Calculated properties

Calculations on spinel CdIn<sub>2</sub>S<sub>4</sub> (start: r²SCAN) with GW (G₀W₀@r2SCAN) yield a calculated band-gap energy of 2.37 eV. Experimentally, it has a band gap of 2.2 eV (spinel, 298 K, indirect). With r2SCAN, we obtain for CoNiBe2 (space group P4/mmm) a K<sub>0</sub> of 208 GPa. With Boltzmann equation in PET-MAD, on a structure that the potential relaxed and DFT didn't, we obtain for antiperovskite K<sub>3</sub>OI (temperature: 300) a mean phonon thermal conductivity κ<sub>ph</sub> at room temperature from the Peierls-Boltzmann equation with a learned interatomic potential of 0.90 W/m·K, a lattice thermal conductivity along the most conductive direction at room temperature from the Boltzmann transport equation with a machine-learned potential of 0.90 W/m·K, a lattice thermal conductivity along the least conductive direction at room temperature (BTE, machine-learned potential) of 0.90 W/m·K, a ratio of largest to smallest principal lattice thermal conductivity at room temperature from the phonon Boltzmann equation with a machine-learnt potential of 1.00, an isotopically pure mean κ<sub>L</sub> at room temperature (MLIP, BTE) of 0.90 W/m·K and a mode-averaged relative phonon linewidth ⟨Γ/ω⟩ (MLFF + BTE, 300 K) of 6.20 %. Calculations on rhombohedral SbTe<sub>3</sub> (space group R-3m) with vdW-DF3-opt2 yield a total magnetic moment per atom of 0.00 μ_B/atom. With r2SCAN, we obtain for orthorhombic Li<sub>2</sub>BeGeS<sub>4</sub> (space group C222<sub>1</sub>) a K<sub>0</sub> of 46 GPa. With r2SCAN's bands fitted to HSE06's (with spin-orbit coupling), we obtain for cubic Mg<sub>6</sub>NiO<sub>8</sub> (space group Fm-3m) a HSE06+SOC band gap of the bands used of 3.16 eV. With r2SCAN+rVV10, we obtain for orthorhombic Pb<sub>2</sub>SiS<sub>4</sub> (space group Fddd) a total magnetic moment per atom of 0.00 μ_B/atom. Calculations on Bi6UO12 (space group R-3) with r2SCAN yield a ΔH<sub>f</sub> of -1.74 eV/atom. With r2SCAN+U, we obtain for monoclinic Ni<sub>2</sub>O<sub>3</sub> (space group P2<sub>1</sub>/m) a crystal density of 5.43 g cm⁻³, an energy relative to competing phases of 149 meV per atom and a DOS at E<sub>F</sub> of 0.21 per eV per atom. In the lab, Ni2O3 (phase not stated) shows a density of 4.8 g/cm³. Calculations on rhombohedral BeGaNS (space group R3m) with r2SCAN yield a ΔH<sub>f</sub> of -0.88 eV/atom. Calculations on Be2GeB2O7 (space group Imm2) with r2SCAN yield an atomic volume of 8.1 Å³/atom. With r2SCAN+U, we obtain for monoclinic Cu<sub>2</sub>O (space group C2/m) a crystal density of 6.26 g cm⁻³ and an energy relative to competing phases of 49 meV per atom. As measured, Cu2O (cubic, Pn-3m) has a density of 6 g/cm³ (298 K).